{"compound": "Si", "system": "interstitial Ca atom, charge +1, spin 1/2, about C3v symmetry, nucleus: Si with 4 Si at 2.36 Å, 7.07 Å from the atom with the most spin, mean of 3 alike", "method": "PBEsol on HSE06 geometries", "remark": "probably depends on the cell's size", "integrated spin magnetization in the atom's Voronoi volume [electrons]": 0.003}
{"compound": "4H-SiC", "system": "complex formed by a Si-site vacancy and a N dopant on a C site, 4H polytype, charge 0, spin 3/2, on the hexagonal site of C and the quasi-cubic site of Si, about Cs symmetry, nucleus: Si with 4 C at 1.84 to 1.89 Å, 1.84 Å from the atom with the most spin, mean of 2 alike", "method": "HSE06", "remark": "a state with opposed spins is lower; not HSE06's ground state", "integrated spin magnetization in the atom's Voronoi volume [electrons]": 0.009, "integrated s spin density inside the atomic PAW sphere [electrons]": -0.004, "p contribution to the site's PAW-sphere spin magnetisation [electrons]": -0.009, "integrated d spin density inside the atomic PAW sphere [electrons]": 0.012}
{"compound": "ferroelectric orthorhombic HfO2", "system": "oxygen divacancy, charge -1, spin 1/2, on the O site with 4 Hf at a mean 2.18 Å and the O site with 4 Hf at a mean 2.18 Å, about C1 symmetry, nucleus: Hf with 6 O at 2.09 to 2.33 Å, 3.39 Å from the atom with the most spin", "method": "DD-PBE0 on HSE06 geometries", "remark": "this charge is never the stable one; the electron may be partly the host's own", "integrated spin magnetization in the atom's Voronoi volume [electrons]": 0.087}